Simulation summary

At the r²SCAN+rVV10 level, the reaction La-O + HBr → La-Br + H-O of one molecule with one La-O bond in amorphous phase of LaAlO3 (at one 2.36 Å bond picked as typical, with the attacked La bonded to 8 O, and the leaving O to 4 La at angles of 106°, 106° and 112° to the bond, before the molecule comes) (remark: a learned potential made the glass) shows a Bader charge of the attacked La of 2.16 e and a Bader charge of the leaving O of -1.35 e.